At the r2SCAN+rVV10 on r2SCAN geometries level, (0001) cleavage with Sc replacing Ru atoms at the fracture plane in Ru (P63/mmc) (scandium sheet concentration 3.95/nm², equivalent to 1 in every 4 primitive planar cells, neutral supercell, split at an interlayer distance of 2.13 Å) (remark: not checked against measurements) shows a change in the work of rigid separation from the pure host value, per scandium atom of -0.90 eV, an ideal cleavage strength (rigid separation, estimated at the opening where the r2SCAN stress peaks) of 37.2 GPa and a peak traction change Δσ_max/σ_max,0 relative to the pure crystal (estimated at the r²SCAN peak opening) of -11.4 %.
At the HISS + transition-state theory with a kT/h prefactor level, an O vacancy near the interface of amorphous Al2O3 on bixbyite In2O3(001) (5.2 Å into the amorphous Al2O3 from interface 1, total charge +2, reaction: H in the O vacancy + H on a nearby anion → the vacancy + H2) (remark: one path at one site in one model; not checked against measurements) shows a log10 of the zero-point-energy-corrected forward reaction frequency in Hz (s⁻¹) at 125 °C of 5.0, a log10 of the zero-point-energy-corrected forward reaction frequency in Hz (s⁻¹) at 400 °C of 8.5, a log10 kr (s⁻¹, ZPE-corrected, T = 125 °C) of 8.5 and a log10 kr (s⁻¹, ZPE-corrected, T = 400 °C) of 10.6.
At the transition-state theory with Eckart tunneling on ωB97M-V//ωB97X-D3(BJ) level, the gas-phase reaction Ru(dmbd)(CO)2 + cyclo[NHSiH2NHSiH2] → RuH(cyclo[NSiH2NHSiH2])(dmbd)(CO)2 (second reactant: a molecular model of a silazane ring of two Si; surface modeled: silicon nitride; dmbd: 2,3-dimethylbutadiene) (remark: not checked against measurements; the pair has a much lower bound form, so the molecule may stay on the site instead; a structure keeps a stray imaginary mode; part of the path wasn't followed, so the barrier may be higher) shows a common logarithm of the limiting high-pressure reaction probability per collision at 100 °C of -13.8, a common logarithm of the limiting high-pressure reaction probability per collision at 200 °C of -12.2, a common logarithm of the limiting high-pressure reaction probability per collision at 300 °C of -11.2 and a common logarithm of the limiting high-pressure reaction probability per collision at 400 °C of -10.4.
At the rev-vdW-DF2 level, the reaction BNB* → BN* + B* on Mo(321) (remark: a lower path, on which other bonds change too, may exist) shows a N-B bond length in the transition state (breaking bond) of 2.04 Å, a transition-state imaginary-mode wavenumber with immobile slab atoms, sign dropped of 313 cm^-1, a net charge on the adsorbate at the saddle point (Bader partitioning) of -1.76 e and an E_ZPE(TS) − E_ZPE(IS) of -0.04 eV.
At the optB88-vdW//rev-vdW-DF2 level, the fragmentation of a C6 chain adsorbed on Si-terminated TaSi2(10-12) into surface-bound CCCCC and adsorbed atomic carbon (chain-C6: a chain of bare carbon atoms) (remark: the same calculation in rev-vdW-DF2 missed its lab check; the surface itself rearranges) shows a forward activation barrier from the adsorbed reactant of 1.91 eV.
According to PBEsol on rescaled r2SCAN geometries, an isolated 1.84 nm thick (010) slab of NiSi (Pnma) (11-atomic-layer slab, ordered F adsorption on the top side at a coverage of 3.5 × 10¹⁴ atoms/cm², conduction along [001] at 300 K) (remark: not checked against measurements) has a width-normalised ballistic conductance for a chemical potential shift of -0.2 eV of 8.94 G₀/nm, a width-normalised ballistic conductance for a chemical potential shift of -0.1 eV of 8.55 G₀/nm, a width-normalised ballistic conductance for a chemical potential shift of +0.1 eV of 8.03 G₀/nm and a width-normalised ballistic conductance for a chemical potential shift of +0.2 eV of 8.07 G₀/nm.
According to scalar-relativistic LDA, an isolated neutral H–Cr atom pair (lowest state found, classical two-body scattering using the repulsive portion of V(R), COM collision energy) (remark: not checked against measurements) has a momentum-transfer cross section at 100 eV of 0.777 Å², a momentum-transfer cross section at 300 eV of 0.354 Å², a momentum-transfer cross section at 1000 eV of 0.116 Å² and a momentum-transfer cross section at 3000 eV of 0.0322 Å².
According to PBE0-D3(BJ)//ωB97X-D3(BJ), gaseous Rh(CNMe)⁻ (singlet, anion of: (methyl isocyanide)rhodium) has an E(triplet) − E(singlet) of 0.58 eV.